Calculated properties

1. ZrSnSeTe3 (P3m1): rVV10 bulk modulus B 28 GPa
2. Cu2LiGe (Fm-3m): PET-OMAD-S (machine-learned potential) bulk modulus B 98 GPa
3. Ir2RhCu (I-4m2): SevenNet-0 (machine-learned potential) bulk modulus B 275 GPa
4. YInSe2 (R-3m): DFT (PBEsol) bulk modulus B 43 GPa